{"compound": "am-InGaZnO4", "system": "Ga atom (bonded to 6 O at 1.92 to 2.09 Å), undefected host, quenched structure no. 4", "method": "LAK on r2SCAN geometries", "remark": "such values missed their lab check; a learned potential made the glass", "C_Q(⁷¹Ga) [MHz]": 13.8}